Calculated properties

Q: What does rev-vdW-DF2 give for CHNH on Al-terminated γ-TiAl(110)?
A: The shortest bond from adsorbate C to surface Al is 2.01 Å, the shortest bond from adsorbate C to surface Ti is 2.18 Å, the shortest bond from adsorbate H to surface Ti is 1.94 Å, the shortest bond from adsorbate N to surface Al is 1.92 Å, the shortest bond from adsorbate N to surface Ti is 2.27 Å and the C-H bond length within the adsorbate is 1.16 Å.

Task: estimate the rev-vdW-DF2 result for cyclo[CH2CH2CH2CHCH] adsorbate on the Al-terminated (100) surface of RuAl.
Answer: shortest bond from adsorbate C to surface Al 2.03 Å and longest C-C bond length within the adsorbate 1.58 Å

Q: What does rev-vdW-DF2 give for CH3CCHCCH2(ads) on θ-CuAl2(001) (Al-term., 10.9 O/nm² preadsorbed) (lateral cell area: 1.46 nm²) (remark: the surface itself rearranges; the layer rearranges into a higher form than its reference, and a lower one may exist; the layer has a lower arrangement that the search missed; may include a further rebuilding of the surface)?
A: The shortest bond from adsorbate C to surface Al is 2.01 Å and the longest C-C bond length within the adsorbate is 1.56 Å.

Task: estimate the rev-vdW-DF2 result for CH3 adsorbed on Al/Ni-terminated NiAl(110) precovered with 8.5 CH3 per nm² (lateral cell area: 0.94 nm²).
Answer: shortest bond from adsorbate C to surface Al 2.04 Å and longest C-H bond length within the adsorbate 1.10 Å

Task: estimate the rev-vdW-DF2 result for CH2C on the mixed aluminum/scandium-terminated Al3Sc (111) surface.
Answer: shortest bond from adsorbate C to surface Al 2.05 Å, shortest bond from adsorbate C to surface Sc 2.25 Å, C-C bond length within the adsorbate 1.35 Å and C-H bond length within the adsorbate 1.10 Å

Task: estimate the rev-vdW-DF2 result for C2H4 adsorbate on Al3Ti(110), Al-terminated.
Answer: shortest bond from adsorbate C to surface Al 1.99 Å, longest C-H bond length within the adsorbate 1.13 Å and C-C bond length within the adsorbate 1.53 Å